Simulation summary

HSE06 predicts that SrCaFeO4 in I4mm has a magnitude of the largest Fe magnetic moment within atomic spheres of 3.48 μ_B.
r2SCAN+rVV10 gives Bi2CuZrS5 in Cmc21 an average Bader volume of Bi of 23.5 Å³, an average Bader volume of Cu of 12.7 Å³, an average Bader volume of Zr of 12.6 Å³ and an average Bader volume of S of 24.4 Å³.
r2SCAN+U predicts that Ti3O5 in C2/m has a stiffness matrix element C11 of 213 GPa, a stiffness matrix element C12 of 97.1 GPa, a stiffness matrix element C13 of 76.6 GPa, a stiffness matrix element C22 of 405 GPa, a stiffness matrix element C23 of 94.2 GPa and a stiffness matrix element C33 of 285 GPa.
r2SCAN gives the Mössbauer hyperfine parameters of 189Os in LaNb2Os2 in I4/mmm an Os IS (vs. 189Ir source) of -2.44 mm/s.
r2SCAN with spin–orbit coupling gives TlCaBiI6 in P312 a SOC-induced valence-band spin splitting of 200 meV, a valence-band linear Rashba/Dresselhaus spin-splitting coefficient of 0.84 eV Å, a spin-orbit-induced spin splitting in the conduction band of 120 meV and a conduction-band spin-splitting coefficient α of 0.81 eV Å.
r2SCAN predicts that ZrTiSbP in P-3m1 has an abs(C_Q) for Ti of 6.00 MHz, a highest zero-field quadrupole resonance frequency of the Ti nuclei of 1.29 MHz, an electric field gradient V_zz at Sb of -6.58 ×10²¹ V/m², a Sb quadrupolar asymmetry parameter η_Q of 0.00, an abs(C_Q) for Sb of 86.4 MHz and a highest zero-field quadrupole resonance frequency of the Sb nuclei of 25.9 MHz.
r2SCAN gives Nb2CoPt5 in Amm2 a ρλ product along the least favorable axis of 40.3 ×10⁻¹⁶ Ω m².
r2SCAN+U+rVV10 gives TlAgMn2Br6 in C2/c an unsigned on-site spin magnetic moment (Mn, w/ SOC) of 4.41 μ_B.
r2SCAN gives Hf10Si7 in P-31m an absorption cross section per unit volume of a small sphere in water from 400 to 700 nm of 14 μm²/μm³ and an absorption cross section per unit volume of a small sphere in water from 700 to 1350 nm of 5.8 μm²/μm³.
r2SCAN gives Ru4Ga3Al in Pmmm an ε_1 at 633 nm of -1.3 and an Im(ε) at 633 nm of 3.8.
r2SCAN gives Sc4Rh2Pd3 in P-3m1 a modulus of rigidity of 30.7 GPa, an elastic modulus (E) of 85.4 GPa, a Poisson's ratio ν of 0.39, a density of 7.71 g/cm3, a hydrostatic bulk modulus of 132 GPa and an elastic anisotropy (universal index) of 3.2.
r2SCAN gives La3Ge4 in Cmcm a calculated band gap of 0.00 eV.
r2SCAN+rVV10 predicts that BaSrPt in P3m1 has a per-atom electron population of the occupied Ba(5p) states of 6.0, a barium 5p band centre (filled states only, Fermi level at zero) of -14.06 eV, a per-atom electron population of the occupied Pt(5d) states of 9.6 and a platinum 5d band centre (filled states only, Fermi level at zero) of -2.93 eV.
r2SCAN+rVV10 gives Ni3Te2 in C2/m an unscreened free-electron (Drude) plasma energy of 4.67 eV, a smallest principal value of unscreened ħω_p of 3.47 eV, a lowest plasmon energy ħω_pl of 17.67 eV, a quasi-static Q_LSPR (−ε_1/ε_2) at 633 nm of 0.12, a solar absorptivity of the opaque material of 44 % and a visible transmittance T_vis at a film thickness of 10 nm of 43 %.
r2SCAN gives ScTiRh2 in P4/mmm a CIE L* of 72, a CIE a* of 4, a CIE b* of 1 and a chroma (C*_ab) of 4.
r2SCAN with spin–orbit coupling predicts that Hf2ZrAu4Sn4 in I-42m has a SOC-induced valence-band spin splitting of 6 meV, a valence-band linear Rashba/Dresselhaus spin-splitting coefficient of 0.35 eV Å, a spin-orbit-induced spin splitting in the conduction band of 15 meV and a conduction-band spin-splitting coefficient α of 0.21 eV Å.